According to HISS, a Cr-for-In substitution (CrIn) in bixbyite diindium trioxide in Ia3̄ (In site surrounded by 6 O atoms averaging 2.18 Å away, m_tot(q = +1) = 2 μB, m_tot(q = 0) = 3 μB, q = +1 not in its ground-state configuration) (remark: the host also self-traps holes; from an extrapolated curve; such barriers missed their lab check, and real ones can be far lower) has an E_b,p (classical, CC diagram, q = 0 before capture) of 0.00 eV. According to r²SCAN+rVV10, a substrate-free Hf₀.₅Zr₀.₅O₂ film with a thickness of 8 cation layers, cut parallel to the (110) plane of the polar Pca21 crystal (polar axis: c, ordering: alternate Hf/Zr planes, surface substitution: O → 2 Cl, count on each face: 1 per 37 Å² cell) (remark: not checked against measurements) has an average bond length d_avg of Cl at the surface (cation coordination number 1) of 2.37 Å, an average partial charge (Bader) on surface Cl attached to 1 cation of -0.63 e, a ⟨d_M–Cl⟩ for surface μ_2-Cl of 2.71 Å, a mean Bader charge of 2-coordinate chlorine at the surface of -0.69 e, a ⟨d_M–O⟩ for surface μ_3-O of 2.09 Å and a mean Bader charge of 3-coordinate oxygen at the surface of -1.29 e. According to rev-vdW-DF2, solid Hf(C14H20NSi2)(NMe2) (C14H20NSi2 has SMILES C[Si](C)([N-][Si](C)(C)[c-]1cccc1)[c-]1cccc1) (molecular crystal, sp. gr. P21/c, Z(primitive) = 4, assumed isotypic with the Zr analogue) (remark: this method missed its lab check on differences between like compounds; this functional's sublimation energies depend on the pseudopotentials) has a ΔE_sub (static, no vibrations) of 120.3 kJ/mol, an enthalpy of sublimation at 298 K, estimated as the static sublimation energy minus 2RT of 115.3 kJ/mol, a crystal dissociation energy into unrelaxed monomers of 123.3 kJ/mol and a conformational energy change from the in-crystal to the relaxed gas-phase geometry of -3.0 kJ/mol. According to PBEsol ΔSCF on r²SCAN+rVV10 geometries, a surface As atom (bonded to 3 Ga, and to Si of the adsorbate; 0.4 Å below the adsorbate-free surface's top heavy atom) beside reacted SiCl4 (split into Cl3Si (on As) and Cl (on Ga)) on bare (110) face of GaAs (adsorption density 0.74 nm⁻²) (remark: its lab check passed, but had no case like this; its calibration, in a metal, may not carry over; other products may be lower) has an As 3d5/2 BE (vs. E_vac of the adsorbate-free surface, one-point calibration to experiment) of 46.35 eV. At the PBEsol level, rutile-phase TiO₂ containing 1 Ta in place of Ti and 1 N in place of O per 16 formula units (most stable configuration found, cell and ions fully relaxed, Cm symmetry, ideal rutile axes (a ≤ b)) (remark: the same calculation in r2SCAN+rVV10 missed its lab check; functionals disagree on how polar it is; the cell is polar, so this may be a frozen ferroelectric's response; undoped rutile TiO2 comes out much too soft) shows an ω_soft (E ∥ a) of 48 cm^-1, a soft-mode frequency (E ∥ b) of 48 cm^-1, a soft-mode frequency (E ∥ c) of 46 cm^-1, a soft-mode share of the a-axis lattice permittivity of 0.36, a soft-mode share of the b-axis lattice permittivity of 0.36 and a ratio of the soft-mode dielectric strength to the ionic permittivity along c of 0.68. At the optB88-vdW//rev-vdW-DF2 level, the reaction of adsorbed BF with adsorbed H to form adsorbed HF and adsorbed B on iridium (211) (remark: the same calculation in rev-vdW-DF2 missed its lab check) shows a reaction barrier referenced to the separately adsorbed reactants of 1.99 eV. According to r2SCAN, N on O's site in amorphous In-Ga-Zn oxide (In:Ga:Zn = 2:1:3) (Fermi level at the conduction band minimum, against ½N2 and ½O2) (remark: a learned potential made the glass; not checked against measurements, and a related check on crystals missed) has a standard deviation of the site-dependent formation energy for the charge state q = +1 of 0.47 eV and a standard deviation of the site-dependent formation energy for the charge state q = -1 of 0.32 eV. At the r²SCAN-D4/SMD//B3LYP-D4 with no outer waters level, the aqueous half-reaction [MoF5(OH)]⁻ + H⁺ + e⁻ ⇌ [MoF5(H2O)]⁻ (remark: the same calculation in ωB97M-V/SMD missed its lab check; the method's mean absolute error on like measurements is 0.26 V) shows a standard electrode potential vs SHE of 0.09 V. At the B2GP-PLYP-D3(BJ)//ωB97X-D3(BJ) level, gaseous WSCl3 (name: trichlorosulfidotungsten) (remark: not checked against measurements) shows an IE_v of 7.69 eV, an adiabatic ionisation potential (AIP) of 7.46 eV, a vertical first electron affinity of 2.01 eV, an adiabatic electron affinity of 2.31 eV and an anion VDE of 2.52 eV. According to LAK ΔSCF on r²SCAN geometries, an N atom (bonded to 6 Ta at 2.15 to 2.28 Å; 4.4 Å into the electrode from the electrode's outer plane) in a stack of amorphous HfO2 between TaN(001) electrodes with 4.8 more O per nm² (remark: atoms' shifts narrowly missed their lab check; one small model of the interface; the stack has a lower, rebuilt form) has a N 1s XPS peak position in binding energy (E_F = 0, calibrated to one measured peak) of 397.93 eV and a shift in N 1s binding energy from its average over the electrode's interior nitrogen atoms of -0.04 eV. At the PBEsol level, Gd-doped antipolar orthorhombic Pbca ZrO₂ with 6.25% Gd on the cation sites and 1.56% charge-compensating O vacancies on the O sites (σ = 0, single SQS configuration, Zr₃₀Gd₂O₆₃) (remark: not checked against measurements) shows a ΔE vs. Pca2_1 of -5.6 meV per formula unit. At the HISS level, the vacancy–H complex (V_{O}–Hᵢ) in monoclinic gallium sesquioxide (O site surrounded by 3 Ga atoms averaging 1.91 Å away, m_tot(q = +2) = 1 μB, m_tot(q = +1) = 0 μB, q = +2 not in its ground-state configuration) (remark: one charge is never the lowest (negative U); the pair isn't bound at some charges; the host also self-traps holes; such barriers missed their lab check, and real ones can be far lower) shows an E_b,p (classical, CC diagram, q = +1 before capture) of 0.15 eV.